Compound; Symmetry; Case; Functional; Computed smallest direct gap [eV]
ordered Sc₀.₅Al₀.₅N; Cm, monoclinic; in the unit cell of ScGaN₂; MS1; 2.963